Crystal; Symmetry; Case; Method; Theoretical electronic band gap [eV]
HfS2Se4Zr2; P3m1; under 6 GPa; HSE06+D3(BJ); 0.2
NbPd3; P63/mmc; -; DFT-HSE06; 0.0
Pb4SSeTe2; R3m; -; DFT-r2SCAN; 1.2
Ge2SSe3; Cm; -3.6% (001) biaxial strain, out-of-plane dimension fixed; PBEsol+D3(BJ); 0.2
Cl4NaOTa; C2; -2.4% biaxial strain parallel to (100); DFT-PBEsol; 2.6
fluorine; C2/m; under 3 GPa; optB86b-vdW; 1.8
AsGa2In2Sb3; P3m1; -; r2SCAN+rVV10; 0.0
BaCa3Se4; P4/mmm; at 6 GPa; DFT-r2SCAN; 2.1
Sr5Ca3N4Se; Cm; -; DFT-HSE06; 0.7
Cd2Pb2SSe3; Pm; -; DFT-HSE06; 1.0
At3MgNa; P63/mmc; under 3 GPa; DFT-HSE06; 2.1
As2Ge2S5; P-3m1; -; DFT-HSE06; 0.9